Simulation summary

tetragonal HfTi2N3 (space group P4/nmm), C substituting for N (next to 6 Ti), 1 in 24 / HSE06 (remark: doubtful: it includes the strain energy of another functional's geometry) / substitution energy E_sub 1.22 eV
orthorhombic Sc5GaN6 (space group Pmmm), O substituting for N (site 2 of 4), 1 in 24 / N12 (remark: doubtful: it includes the strain energy of another functional's geometry) / substitution energy E_sub -3.40 eV
rhombohedral ScAgSe2 (space group R3m), Te substituting for Se (6-fold site), 1 in 14 / r2SCAN / substitution energy E_sub 0.68 eV
PdAsO4 (space group I41md), Sn substituting for As, 1 in 6 / PBEsol / substitution energy E_sub -1.55 eV
triclinic Ta3S5 (space group P1), Cl substituting for S (site 7 of 10), 1 in 20 / PBEsol / substitution energy E_sub 0.44 eV
orthorhombic ordered Mg2.5Zn0.5N2 (space group Pmmn), Si substituting for N (6-fold site), 1 in 16 / PET-OMat-S (machine-learned potential) / substitution energy E_sub 3.81 eV
monoclinic ordered Hg0.5Zn0.5Te (space group P2), Ga substituting for Zn (site 2 of 2), 1 in 6 / HSE06 (remark: doubtful) / substitution energy E_sub 1.24 eV
Hg2SeTe (space group I-42d), Sb substituting for Te, 1 in 8 / MACE-MPA-0 (machine-learned potential) / substitution energy E_sub 0.73 eV
tetragonal FeRhCo2 (space group I-4m2), Ni substituting for Rh, 1 in 8 / SOGGA (remark: doubtful: it includes the strain energy of another functional's geometry) / substitution energy E_sub -0.30 eV
tetragonal MgHfZrZn (space group P4mm), Ta substituting for Hf, 1 in 8 / PET-MAD-S 1.6 (machine-learned potential) / substitution energy E_sub 0.43 eV
chalcopyrite cadmium silicon arsenide, Ag substituting for Si, 1 in 8 / optB88-vdW (remark: doubtful: it includes the strain energy of another functional's geometry) / substitution energy E_sub 2.21 eV
monoclinic aluminum niobate (space group C2/m), Mn substituting for Nb, 1 in 6 / r2SCAN+rVV10 / substitution energy E_sub 5.78 eV